Simulation summary

At the DFT-LDA level, orthorhombic W3Mo5N8 (space group Pmm2, no. 25) (Pmm2 configuration, 44% heteroatomic pairs) shows a near-Fermi-level density of states (DOS, window half-width ≈ 0.4 eV) of 0.367 states/eV per atom and an energy per atom referenced to the Pm atomic arrangement of 0.134 meV/atom. At the GGA-PBEsol level, Ti3VO8 (space group C2/m) (+3% uniaxial strain along [010]) (remark: doubtful) shows a near-Fermi-level density of states (DOS, window half-width ≈ 0.4 eV) of 0.276 states/eV per atom and a spin polarization near the Fermi level of 90.79 %. According to PW91, orthorhombic FeNbO4 (iron(III) niobate) (space group Cmmm, no. 65) (without spin polarization) (remark: doubtful) has a near-Fermi-level density of states (DOS, window half-width ≈ 0.4 eV) of 0.738 states/eV per atom. At the rev-vdW-DF2 level, hexagonal Co6ZrVGe5 (space group P-6m2, no. 187) shows a near-Fermi-level density of states (DOS, window half-width ≈ 0.4 eV) of 0.781 states/eV per atom. According to DFT-LDA, HfTi3Si4 (space group Pm) (+2.25% shear strain between [100] and [010]) has a near-Fermi-level density of states (DOS, window half-width ≈ 0.4 eV) of 0.372 states/eV per atom, a strain energy of 3.869 meV/atom and a shear stress component of 3.721 GPa. At the r²SCAN level, orthorhombic Nb3TaO8 (space group C222, no. 21) (P = 16 GPa) (remark: doubtful: the average over energy may be far from the value at the Fermi level itself, and can even change the other way) shows a near-Fermi-level density of states (DOS, window half-width ≈ 0.4 eV) of 0.157 states/eV per atom. At the r²SCAN level, hexagonal WS3 (tungsten trisulfide) (space group P6/mmm, no. 191) (P = 1 GPa) shows a near-Fermi-level density of states (DOS, window half-width ≈ 0.4 eV) of 0.464 states/eV per atom. At the GGA-PBE level, trigonal NbSSe (space group P3m1, no. 156) (remark: doubtful) shows a near-Fermi-level density of states (DOS, window half-width ≈ 0.4 eV) of 0.708 states/eV per atom.